Compound  Space group  System  Method  Remark  Result  lab value
intermetallic Y3Fe4Zn4  I-43m, cubic  -  DFT-PBE  -  volume 18.6 Å³/atom  -
AuScSSe  R3m  -  PET-OMat-S (machine-learned potential)  -  formation energy -0.88 eV/atom  -
Ta2Nb3P5 (tantalum niobium phosphide)  R-3m, rhombohedral  -  DFT-PBE  -  formation energy -0.57 eV/atom  -
aluminium orthovanadate  Cmmm, orthorhombic  -  DFT-r2SCAN  -  electron effective mass 0.94 m_e  -
GdNi4B  P6/mmm  -  PBE+U  -  magnetic moment 1.17 μB/atom  saturation moment per atom 1.17 μB
Pb2GeSn  R3m, rhombohedral  -  DFT-PBE  -  lowest optical phonon at the zone centre (negative if imaginary) 24.78 cm⁻¹  -
CoVSe4 (cobalt vanadium selenide)  Cmmm, orthorhombic  at 10 GPa  BLYP  -  volume 19.3 Å³/atom  -
Sr3MgPtO6 (strontium magnesium platinum oxide)  R-3c, rhombohedral  -1.6% uniaxial strain along [1-100]  DFT-PBE  doubtful  hole mass (harmonic mean over directions) 1.837 m_e  -